Computed values

| Formula | Case | Theory | Remark | log10 of the fraction of impinging molecules that react at 250 °C |
|---|---|---|---|---|
| clean TiN(100) | reaction [C6H5N]H* + ZnEt2 → [C6H5N]ZnEt* + C2H6 (ZnEt2 = diethylzinc) at a full inhibitor layer of aniline (bound by aniline → C6H6N* + ½ H2; 4.5 per nm²), less one molecule per cell,, 1.78 nm² cell, gas at 10 Pa | transition-state theory on optB88-vdW//r²SCAN+rVV10 | not checked against measurements; with estimated vibrations | -11.8 |